First-principles data

formula, space group, system, theory, true shear stress at a shear strain of 1.4% [GPa], true shear stress at a shear strain of 3.5% [GPa], true shear stress at a shear strain of 7% [GPa], true shear stress at a shear strain of 10.5% [GPa], true shear stress at a shear strain of 14% [GPa], true shear stress at a shear strain of 17.5% [GPa]
AlN, P63mc, "ordered alloy with Y substituting for 1 of 8 Al atoms, hexagonal wurtzite, P3m1-symmetric Al7YN8 cell with no net charge, shear deformation in the (10-10)[-12-10] system, otherwise stress-free", RPBE, 1.20, 2.97, 5.67, 7.94, 9.71, 11.0
Si, Fd-3m, "ordered alloy with B on 1 of 8 Si sites, neutral Si7B cell of symmetry P-43m, in shear on (111) along [11-2], other stresses relaxed", DFT (r2SCAN), 0.55, 1.37, 2.89, 4.48, 6.07, 7.46